Calculated properties

## AuSr2LiO4 (P4/mmm), +1% biaxial strain parallel to (001)
SevenNet-0 (machine-learned potential) results
volume: 14.7 Å³/atom

## PbZrO3 (R-3c)
DD-r2SCANH results
onset of strong absorption (10 per μm): 4.691 eV
reflectance at 589 nm: 16.25 %
refractive index at 589 nm: 2.351
extinction coefficient at 589 nm: 0.000
refractive index at 193 nm: 3.313
extinction coefficient at 193 nm: 1.408
lab value: PbZrO3 (Pbam): refractive index = 2.18 (at 589 nm, middle principal value)

## C4H10 (P21/c)
rVV10 results
remark: doubtful
hole mass (harmonic mean over directions): 3.399 m_e

## Sn4AgCu3Zr2 (C222)
PET-OMAD-S (machine-learned potential) results
formation energy: -0.06 eV/atom

## Bi2NiSc (P4/nmm)
DFT (LDA) results
density of states within about 0.2 eV of the Fermi level: 0.639 states/eV per atom

## Nb2Rh2In (I4/mmm)
DFT (LDA) results
volume: 16.1 Å³/atom

## Cu21AuIr2 (P2/m)
r2SCAN+rVV10 results
density of states within about 0.4 eV of the Fermi level: 0.440 states/eV per atom

## YCa2SbO6 (Fm-3m)
DFT-r2SCAN results
remark: doubtful
hole mass (harmonic mean over directions): 1.348 m_e

## layered lithium nickelate, 2 GPa
DFT-PBEsol results
volume: 8.1 Å³/atom

## BiTeF (P6_3mc)
r2SCAN+D3(BJ) results
density: 7.328 g/cm³
mean distance to the nearest neighbour: 2.693 Å
lattice constant a: 4.160 Å
lattice constant c: 10.75 Å
mean distance from the Te site to its 3 nearest neighbours: 2.995 Å

## SnCu2S2Te (Imm2)
MGGAC results
hole mass (harmonic mean over directions): 0.358 m_e

## Sn2CdMgO6 (R3)
DFT-HSE06 results
lattice constant a: 5.380 Å
lattice constant c: 14.47 Å
density: 6.455 g/cm³
mean distance to the nearest neighbour: 2.062 Å

## SnPdZr6 (P3)
HSEsol results
density of states within about 0.4 eV of the Fermi level: 0.727 states/eV per atom

## Ni3Co3Fe (P6_3/m), -2.4% biaxial strain parallel to (0001)
MACE-MPA-0 (machine-learned potential) results
energy relative to the unstrained cell: 18.20 meV/atom
mean in-plane stress, positive in tension: -11.72 GPa

## Sn4Ti2SrBaO12 (I4mm), +2% biaxial strain parallel to (001)
DFT-HSE06 results
calculated band gap: 2.52 eV

## TiAgScSe4 (Imma)
DFT-r2SCAN results
formation energy: -1.28 eV/atom

## Pd6Ag2B (Fm-3m)
DFT-PBEsol results
remark: without LO-TO splitting
highest zone-center phonon: 561 cm-1

## VCa6SO7 (F-43m)
DFT (LDA) results
magnetic moment: 0.07 μB/atom

## C4H7I2NTe2 (Cc), uniaxial strain ε = +3.6% along [001]
DFT-HSE06 results
volume: 19.6 Å³/atom

## NbLaCa2O6 (P2_1/c), uniaxial strain ε = +1% along [001]
M05-2X results
calculated band gap: 8.20 eV

## Al4Ga3Ba2Ge (P-4m2), +3% biaxial strain parallel to (001)
DFT-r2SCAN results
density of states within about 0.2 eV of the Fermi level: 0.248 states/eV per atom
mean in-plane stress, positive in tension: 2.933 GPa

## Ag4SrGe3 (P4/mmm), lattice parameters set to SrZn4Ge3 values
r2SCAN+D3(BJ) results
density of states within about 0.2 eV of the Fermi level: 0.335 states/eV per atom

## Al5CoMn4 (P4/mmm), -0.5% biaxial strain parallel to (001)
DFT-r2SCAN results
lattice constant a: 2.739 Å
lattice constant c: 17.25 Å
density: 5.308 g/cm³
mean distance to the nearest neighbour: 2.573 Å
shortest distance from Mn to its first shell of neighbours: 2.620 Å
longest distance from Mn to its first shell of neighbours: 2.739 Å

## GaNiPtMn (F-43m)
DFT-PBEsol results
lowest optical phonon at the zone centre (negative if imaginary): 117.2 cm⁻¹